DFT results

Within r2SCAN on HSE06 geometries, Ti on In's site next to Zn on In's site in bixbyite In2O3 (space group Ia-3) (charge +1, spin 1/2, on the In site with 6 O at a mean 2.19 Å and the In site with 6 O at a mean 2.19 Å, about C1 symmetry, nucleus: In with 6 O at 2.12 to 2.29 Å, 4.79 Å from the atom with the most spin) (remark: a lower, rearranged state exists; the isotropic part lacks core polarization) is found to have an indium-115 isotropic HFC constant of -64.1 MHz and an axial component of the ¹¹⁵In hyperfine tensor, (A∥ − a$_{iso}$)/2 of 2.12 MHz. Within r2SCAN+rVV10, the etch step (*Ge)(*GeH)2GeH + HBr(g) → (*GeH)2GeHBr + *GeH (HBr breaking the Ge-Ge back bond) on H-Ge(110) surface with each top Ge atom singly terminated (1.36 nm² slab model) (remark: this method missed its lab check on barriers) is found to have an energy barrier from the adsorbed reactants to the transition state of 1.93 eV, a saddle-point energy relative to the separated-reactant asymptote of 1.78 eV, an activation energy of the reverse reaction of 1.99 eV and an effective barrier (largest energy rise from an earlier to a later state along the pathway) of 1.93 eV. Within r2SCAN, an In atom (bonded to 6 O at 2.09 to 2.27 Å) in amorphous In-Ga-Zn oxide (In:Ga:Zn = 4:1:1) (defect-free, quenched sample 6) (remark: such values missed their lab check, which had only other elements; a learned potential made the glass) is found to have a ¹¹⁵In quadrupolar coupling constant C_Q of 153 MHz and an electric field gradient asymmetry parameter of 0.56. A Mg$_{Si}$ center in ordered Ge$_{0.25}$Si$_{0.75}$ (space group P-4m2, #115) (ordered alloy, Wyckoff position 2g with 2 Si and 2 Ge neighbors at an average distance of 2.38 Å, chemical potentials of the pure elements) was studied in r2SCAN with HSE06 band edges (remark: not checked against measurements), where its formation energy (E$_{F}$ = E$_{g}$/2) equals 2.26 eV and its favored charge state for the Fermi level at the gap center equals -1 e. Within harmonic transition-state theory on rev-vdW-DF2, Ir(hfac)(CO)$_{2}$* → Ir(CF$_{3}$C(O)CC(CF$_{3}$)O)(CO)$_{2}$* + H* on Ir(211) + 2.2 B/nm² (1.82 nm² cell, hfac: hexafluoroacetylacetonate) (remark: this method missed its lab check on clean surfaces' barriers; may be too fast, as any rise to the separated fragments isn't counted) is found to have a 200 °C forward rate constant, log10(k/s⁻¹) of 2.9, a 300 °C forward rate constant, log10(k/s⁻¹) of 4.7, a 400 °C forward rate constant, log10(k/s⁻¹) of 5.9 and a common logarithm of the reaction probability per molecule striking the surface from the gas at 300 °C of 0.0. Fe$_{Ga}$–Mg$_{Ga}$ in wurtzite GaN (space group P6$_{3}$mc, #186) (charge 0, spin 2, about Cs symmetry, nucleus: Ga with 4 N at 1.93 to 1.96 Å, 3.2 Å from the atom with the most spin, mean of 2 alike) was studied in r2SCAN on HSE06 geometries, where its ⁶⁹Ga quadrupole coupling constant equals 9.30 MHz and its spin-up minus spin-down electron count in the atom's Voronoi cell equals 0.018 electrons. Within r2SCAN+rVV10, P21/c monoclinic ZrO$_{2}$ with cation-site Al (6.25%) and anion-site H (3.12%) (fully relaxed Zr$_{30}$Al$_{2}$O$_{62}$H$_{2}$ supercell, one special quasi-random structure) is found to have an effective coordination number of H of 2.2 and an average bond length of H of 2.063 Å. The etch step *Ga + *OH + HCl(g) → *Ga-Cl + H2O(g) (HCl turning OH into H2O) on (110) surface of GaAs capped with one OH on each top-layer Ga and one H on each top-layer As (A = 1.35 nm² per surface cell) was studied in HSE06-D3(BJ)//r2SCAN+rVV10 (remark: not checked against measurements; the surface is metastable, as it has a lower form), where its reaction energy ΔE = E(separated products) − E(separated reactants) equals -0.91 eV, its ΔE$_{rxn}$ (separated reactants → adsorbed products, before desorption) equals -1.43 eV and its product desorption energy equals 0.51 eV. Within HSE06, Si$_{Al}$–Ti$_{Al}$ in wurtzite AlN (charge +1, spin 1/2, about C1 symmetry, nucleus: Ti with 4 N at 1.95 to 2.06 Å, part of the defect and with the most spin) (remark: transition-metal guests' couplings missed their lab check; much of the isotropic part may be the PAW potential's error; the orbital term is left out, and may be large) is found to have an isotropic hyperfine parameter a for ⁴⁷Ti of 36.2 MHz. Within r2SCAN on r2SCAN+rVV10 geometries, a surface Si atom (bonded to 4 Ni and Si, and to C of the adsorbate; level with the adsorbate-free surface's top heavy atom) beside intact adsorbed RuCp2 on clean (010)-oriented NiSi surface (Pnma convention, b shorter than a and c) (surface coverage 0.89 nm⁻²) (remark: the thin slab distorts; the surface is metastable, as it has a lower form; partly dissociated, with a bond stretched by over 18%) is found to have an initial-state Bader charge of Si (no core hole) of 0.82 e and an atoms-in-molecules (AIM) charge on Si with the core vacancy present and its charge counted of -0.05 e. A Zn atom (neighbours O at 1.94, 1.98 and 1.99 Å; H at 1.64 Å; nearest metal Zn at 2.80 Å; 1.64 Å from the defect) at an O vacancy holding one H (charge -1; as H on metal; the missing O was bonded to 1 In and 3 Zn; nearest metals Zn at 1.9 Å, Zn at 2.0 Å, Zn at 2.1 Å, In at 2.2 Å and Zn at 3.1 Å) in amorphous In-Zn oxide (In:Zn = 1:3) was studied in HSE06 on r2SCAN geometries (remark: such values missed their lab check; a learned potential made the glass; it may ionize in a larger cell; metals trap two of the electrons, and in HSE06 such forms are almost never as stable as charge +1), where its ⁶⁷Zn quadrupole coupling C_Q (eQV_zz/h) equals -16.0 MHz and its electric field gradient asymmetry parameter equals 0.15. Within r2SCAN, an In atom (bonded to 5 O; 3.60 Å from the defect) at interstitial H (charge -1; as H on metal; nearest metals In at 1.8 Å, In at 2.1 Å, Ga at 2.7 Å, In at 3.2 Å and Ga at 3.4 Å) in non-crystalline In-Ga oxide of metal composition In:Ga = 1:1 (remark: not checked against measurements; a learned potential made the glass; usually not the lowest form at this charge; includes a lasting rearrangement of the glass; without the cell's charged background, about 0.2 eV higher per unit of positive charge; with the core hole its sign may differ) is found to have a ΔE$_{B}$(In 1s, initial state) with respect to the pristine-film In average of 0.38 eV and a defect-induced initial-state shift in the In 1s binding energy of the same atom of 0.39 eV. B on C's site next to a vacancy of C in 3C-SiC (space group F-43m) (3C polytype, charge 0, spin 1/2, about Cs symmetry, nucleus: C with 4 Si at 1.86 to 1.89 Å, 3.56 Å from the atom with the most spin, mean of 2 alike) was studied in PBEsol on HSE06 geometries (remark: not a gapped ground state in this method), where its A$_{iso}$(¹³C) equals 9.06 MHz, its b(¹³C) (where A∥ = a + 2b) equals 1.52 MHz and its spin-up minus spin-down electron count in the atom's Voronoi cell equals 0.016 electrons. A free-standing 1.14 nm thick (110) film of WSi$_{2}$ (space group I4/mmm, #139) (5 atomic layers thick, top surface covered by an ordered fluorine overlayer at 5.6 atoms nm⁻²) was studied in RPBE on rescaled r2SCAN geometries (remark: functionals differ widely on its moments), where its max. site magnetic moment equals 0.00 μB. Within PBEsol on HSE06+D3(BJ) geometries, an O dangling bond (backed by three Hf) (charge +1; 1.5 Å into the amorphous HfO2 from the interface; nearest its centre are O at 0.0 Å, O at 1.5 Å and Hf at 2.2 Å) in a stack of a-HfO$_{2}$ on monolayer WS$_{2}$ (remark: atoms' shifts narrowly missed their lab check; one small model of the interface; the defect has rebonded away from its first site) is found to have a change in initial-state O 1s binding energy caused by the defect at one atom 3.6 Å from its centre of 0.33 eV, a change in initial-state O 1s binding energy caused by the defect at one atom 3.7 Å from its centre of 0.22 eV and a change in initial-state O 1s binding energy caused by the defect at one atom 3.8 Å from its centre of 0.22 eV. V_Ga near the HfO$_{2}$/GaAs(110) interface (3.3 Å deep in GaAs at the lower interface 2, GaAs(110)/HfO$_{2}$, 4 As neighbours) was studied in r2SCAN (remark: one site in one model; a metastable level in HSE06; the defect moves or rebonds away from this site; the same calculation in HSE06 missed its lab check), where its E$_{t}$ − E$_{v}$ (+1/0), GaAs equals 0.48 eV. Within r2SCAN+rVV10, Mg and Si co-doped wurtzite AlN (16.7% and 16.7% of cation sites, respectively) ((0001) epitaxial film, biaxial strain of 0%, alloy modelled by one Al$_{32}$Mg$_{8}$Si$_{8}$N$_{48}$ SQS, spatially uniform P reversal passing through hexagonal BN-like layers) (remark: this method missed its lab check; real films switch at far lower fields) is found to have an intrinsic coercive field for forward switching, from the steepest slope of the energy path of 39.1 MV/cm and a theoretical intrinsic coercivity from the steepest slope of the polarization-reversal path, backward of 39.3 MV/cm. Within HSE06//r2SCAN+rVV10, a single Co adatom on monolayer h-BN under 1.5% of biaxial tension (remark: the same calculation in r2SCAN+rVV10 missed its lab check on barriers) is found to have an E$_{a}$ for hopping along the fast-diffusion direction of 0.027 eV. Na on Al's site in alpha-Al2O3 (space group R-3c) (charge +1, spin 3/2, about C3 symmetry, nucleus: O with 4 Al at 1.87 to 2.03 Å, 2.17 Å from the atom with the most spin, mean of 3 alike) was studied in DD-PBE0 on HSE06 geometries (remark: the ground state is unsure), where its isotropic hyperfine parameter a for ¹⁷O equals -19.4 MHz, its axial component of the ¹⁷O hyperfine tensor, (A∥ − A$_{iso}$)/2 equals -16.6 MHz, its ¹⁷O quadrupolar coupling constant C$_{Q}$ equals -5.34 MHz and its spin-up minus spin-down electron count in the atom's Voronoi cell equals 0.293 electrons. polar orthorhombic (Pca21) ZrO2 with Ca on 3.12% of the cation sites and W on 3.12% of the cation sites (stress-free, one quasi-random Zr30CaWO64 cell, uniform polarization reversal with oxygen crossing the cation planes, through Pbcm) was studied in r2SCAN+rVV10, where its mean anion displacement between the two polarization states, relative to the cations equals 0.703 Å and its path-averaged dynamical charge of the anion equals -2.02 e. A Zn atom (bonded to 4 O; 3.31 Å from the defect) at an O vacancy holding two H (charge 0; as two H on metals; the missing O was bonded to 1 Ga and 3 Zn; nearest metals Ga at 1.7 Å, Zn at 2.2 Å, Zn at 2.4 Å, Zn at 2.5 Å and Zn at 3.3 Å) in amorphous Ga-Zn oxide (Ga:Zn = 1:2) was studied in r2SCAN (remark: such values missed their lab check; a learned potential made the glass; includes a lasting rearrangement of the glass), where its ⁶⁷Zn quadrupole coupling C_Q (eQV_zz/h) equals -13.2 MHz and its electric field gradient asymmetry parameter equals 0.52. the aqueous cleavage of the Ge-O bond of Ge(OH)3-OSiH3 (a cluster model of SiGe's oxide) by water (2 further explicit waters, in pure water, associative path) was studied in r2SCAN-D4/SMD//B3LYP-D4 (remark: this method missed its lab check; in ωB97M-V/SMD it lies below a neighboring minimum, so is no barrier from that side), where its Gibbs free energy change at 25 °C from the separated reactants to transition state 1 (Ge-O bond-forming step) equals 21.5 kJ/mol, its TS2 free energy vs. free reactants (2 H transfers, 25 °C) equals 37.4 kJ/mol and its G(TS4) − G(separated reactants) for Ge-O cleavage at 25 °C equals 38.0 kJ/mol. A Cr$_{Co}$ center in CoSi$_{2}$ (space group Fm-3m, #225) was studied in PBEsol on r2SCAN geometries (remark: not checked against measurements), where its solution energy of Cr relative to bulk Cr and bulk Co equals 2.65 eV. Within r2SCAN on r2SCAN+rVV10 geometries, the reaction La-O + HBr → La-Br + H-O of one molecule with one La-O bond in La$_{2}$Si$_{2}$O$_{7}$ (amorphous) (average of 3 typical bonds) (remark: the same calculation in r2SCAN+rVV10 missed its lab check on reaction energies; a learned potential made the glass; the search is unsure in glasses with a metal; at some sites the attacked bond doesn't fully break; at some sites it includes a lasting rearrangement of the glass) is found to have a Δ$_{r}$E relative to the infinitely separated molecule and glass, negative if exoergic of 0.66 eV. The reaction O-Ni(iPr-amd)* + H2S → O-Ni(SH)* + HiPr-amd (co-reactant's ligand exchange; following O-H* + Ni(iPr-amd)2 → O-Ni(iPr-amd)* + HiPr-amd; the grafted Ni is bonded to one O and one OH of the surface; iPr-amd = N,N'-diisopropylacetamidinato) on hydroxylated α-cristobalite SiO$_{2}$(101) with 4.9 single silanols per nm² (lateral cell area of 1.63 nm²) was studied in r2SCAN+rVV10 (remark: the reference surface isn't in its lowest form; the reference surface relaxed to a lower form), where its QTAIM (Bader) charge of the reacting O atom at the transition state equals -1.43 e, its QTAIM (Bader) charge of the reacting Ni atom at the transition state equals 0.91 e and its QTAIM (Bader) charge of the reacting S atom at the transition state equals -0.37 e. Within r2SCAN+rVV10, a gain peak (mostly the umbrella of CH3 bonded to Si) in the infrared difference spectrum (after less before, reacting groups only, field normal to the surface, 20 cm-1 line width) of the step SiHMe3 → SiMe3* + H* on adsorbate-free Mo(110) (A$_{cell}$ = 1.1 nm²) (remark: such values missed their lab check in r2SCAN+rVV10; the product may have lower forms) is found to have a vibrational frequency in the harmonic approximation of 1245 1/cm. Within optB88-vdW//rev-vdW-DF2, the elementary step Ta(CH$_{3}$)$_{3}$Cl$_{2}$* → Ta(CH$_{3}$)$_{2}$Cl$_{2}$* + CH$_{3}$* over the Al termination of Al$_{3}$Ta(110) in the presence of preadsorbed hydrogen (17.2 atoms/nm²) (lateral cell area: 1.4 nm²) (remark: the same calculation in rev-vdW-DF2 missed its lab check on clean surfaces' barriers; the surface itself rearranges; the layer rearranges into a higher form than its reference, and a lower one may exist; the search may have missed a lower arrangement of the layer; may include a further rebuilding of the surface; only an estimate, as no saddle converged; DFT didn't follow the whole path; the clean surface's value is doubtful; it binds differently on the clean surface) is found to have a coverage-induced shift of the transition-state energy from its clean-surface value, both relative to the gas phase of 0.50 eV. Within TASK on r2SCAN geometries, InGaZnO$_{4}$ (space group R3m) doped with 1.4×10²¹ cm⁻³ Lu on 11.1% of the Zn sites (ordered uncharged dopants in a crystal with separate gallium and zinc layers, r2SCAN-optimized lattice of the undoped material, spin-orbit effects ignored) (remark: not checked against measurements) is found to have a relative band velocity at E$_{F}$ (doped/undoped, with the dopant-array band-folding correction) of 1, an unfolded spectral weight at the Fermi level of 99 %, a Lu-derived fraction of the band at the Fermi level E$_{F}$ of 0.9 % and a pre-doping band weight on the replaced atom at E$_{F}$ of 0.8 %. A Mn$_{Zr}$ center in PbZrO$_{3}$ (space group Pbam, #55) was studied in HSE06, where its Mn–O nearest-neighbour bond length for charge -2 equals 2.08 Å and its Mn dopant offset from the lattice site at q = -2 equals 0.12 Å. Within rev-vdW-DF2, the reaction ScCp3* → ScCp2* + (Cp)* on Sc/Si-terminated ScSi(010) (axes c < a < b) (remark: this method puts whole depositions too far uphill; an adsorbate's ring lies on the surface, and has nearly left its metal) is found to have a reaction energy for separately adsorbed reactants and products of -1.10 eV. an O vacancy near the interface of amorphous SiO2 on amorphous InGaZnO4 (1.5 Å into the amorphous SiO2 from interface 2) was studied in r2SCAN (remark: one site in one model; one charge is only metastable; includes a wider rearrangement of the stack; the carrier is trapped on other atoms nearby; an unsure charge correction; the same calculation in HSE06 missed its lab check), where its (+2/0) charge transition level above the VBM of amorphous InGaZnO$_{4}$ equals 3.17 eV. the product complex of the gas-phase oxygen transfer Rh(MeCp) + N2O → RhO(MeCp) + N2 (2S+1 = 3) was studied in ωB97X-D3(BJ), where its r(N–O) of the scissile bond equals 3.65 Å, its Mayer bond order (MBO) of the N–O bond cleaved during the reaction equals 0.00, its Rh–O distance (bond formed in the reaction) equals 1.79 Å and its bond order (Mayer) of the Rh–O bond formed on going from reactants to products equals 1.30.